Computed values

## TaS2 (space group R-3m)
mBEEF results
near-Fermi-level density of states (DOS, window half-width ≈ 0.4 eV): 0.451 states/eV per atom

## Zr4Sn2CN (space group P-3m1), V_Zr^0 (next to 3 N), 32 atoms/cell
BLYP results
near-Fermi-level density of states (DOS, window half-width ≈ 0.4 eV): 0.425 states/eV per atom

## Y6Ge3Se2Te (space group C2/m)
r²SCAN+D3(BJ)-ATM results
near-Fermi-level density of states (DOS, window half-width ≈ 0.4 eV): 0.185 states/eV per atom

## RuSb (space group Pnma)
DFT-PBEsol results
near-Fermi-level density of states (DOS, window half-width ≈ 0.4 eV): 0.871 states/eV per atom

## Zr3NbC2N2 (space group R-3m), Mo_Nb, 1 in every 4 substituted
DFT-PBEsol results
near-Fermi-level density of states (DOS, window half-width ≈ 0.4 eV): 0.310 states/eV per atom

## Fe5B2Si (space group Fmmm), Ge_Si, 1 in every 4 substituted
optB88-vdW results
near-Fermi-level density of states (DOS, window half-width ≈ 0.4 eV): 0.945 states/eV per atom
near-EF spin polarization: -40.61 %
net spin magnetisation per cell: 29.95 μB
maximum local spin moment: 1.831 μB

## SrAg2GaSn (space group I4mm), V_Sr^0, 25 atoms/cell
DFT-HSE06 results
near-Fermi-level density of states (DOS, window half-width ≈ 0.4 eV): 0.394 states/eV per atom

## FeCo5 (space group R32), Cr_Fe, 1 in every 4 substituted
optPBE-vdW results
remark: doubtful
near-Fermi-level density of states (DOS, window half-width ≈ 0.4 eV): 1.149 states/eV per atom
near-EF spin polarization: -39.80 %
net spin magnetisation per cell: 34.13 μB
maximum local spin moment: 2.475 μB

## Y3AgIn3Ge2 (space group P31m), V_In^0, 27 atoms/cell
OFR2 results
near-Fermi-level density of states (DOS, window half-width ≈ 0.4 eV): 0.494 states/eV per atom

## MoAl4 (space group Cm)
rev-vdW-DF2 results
near-Fermi-level density of states (DOS, window half-width ≈ 0.4 eV): 0.366 states/eV per atom

## CrCo4Ga3 (space group P4/mmm)
v2-sregTM results
near-Fermi-level density of states (DOS, window half-width ≈ 0.4 eV): 0.549 states/eV per atom
maximum local spin moment: 1.575 μB

## Nb3Pd (space group Pm-3n)
DFT-PBEsol results
near-Fermi-level density of states (DOS, window half-width ≈ 0.4 eV): 1.112 states/eV per atom

## TiWPt2Si4 (space group P4/mmm), Ta_Ti, 1 in every 4 substituted
DFT-HSE06 results
near-Fermi-level density of states (DOS, window half-width ≈ 0.4 eV): 0.340 states/eV per atom

## 1T-VS2 (space group P-3m1)
r²SCAN+D3(BJ) results
near-Fermi-level density of states (DOS, window half-width ≈ 0.4 eV): 0.520 states/eV per atom
near-EF spin polarization: 68.82 %
maximum local spin moment: 1.142 μB

## V5Se4 (space group I4/m), Lu_V (12-fold site), 1 in every 15 substituted
DFT-HSE06 results
near-Fermi-level density of states (DOS, window half-width ≈ 0.4 eV): 0.467 states/eV per atom

## Sc3ZnO (space group Pm-3m), N_O, 1 in every 7 substituted
vdW-DF3-opt2 results
near-Fermi-level density of states (DOS, window half-width ≈ 0.4 eV): 0.510 states/eV per atom

## Hf2CrN3 (space group P-3m1), Fe_Cr, 1 in every 8 substituted
DFT-PBEsol results
near-Fermi-level density of states (DOS, window half-width ≈ 0.4 eV): 0.271 states/eV per atom
near-EF spin polarization: -33.03 %
net spin magnetisation per cell: 16.88 μB
maximum local spin moment: 2.930 μB

## Ru5Co4Ni (space group P4/m)
DFT-PBEsol results
near-Fermi-level density of states (DOS, window half-width ≈ 0.4 eV): 1.355 states/eV per atom
near-EF spin polarization: -0.29 %
maximum local spin moment: 0.745 μB

## D022 NbPd3
DFT (LDA) results
near-Fermi-level density of states (DOS, window half-width ≈ 0.4 eV): 0.489 states/eV per atom

## In3Al2P5 (space group C2/m)
r²SCAN+rVV10 results
near-Fermi-level density of states (DOS, window half-width ≈ 0.4 eV): 0.388 states/eV per atom

## V4AlC2P (space group P-6m2), Si_C, 1 in every 8 substituted
DFT-r2SCAN results
near-Fermi-level density of states (DOS, window half-width ≈ 0.4 eV): 0.507 states/eV per atom

## Ru2GaB (space group C2/c), Cu_Ru, 1 in every 12 substituted
r²SCAN+SOC results
near-Fermi-level density of states (DOS, window half-width ≈ 0.4 eV): 0.403 states/eV per atom

## Hf4Zr2CO2 (space group C2/m)
vdW-DF3-opt1 results
near-Fermi-level density of states (DOS, window half-width ≈ 0.4 eV): 0.752 states/eV per atom
ΔE_mix vs. P-31m Zr6CO2 and P-31m Hf6CO2: -1.036 meV/atom

## Sc2BiTe (space group R-3m), neutral Te vacancy, 28-atom cell
MN15-L results
near-Fermi-level density of states (DOS, window half-width ≈ 0.4 eV): 0.524 states/eV per atom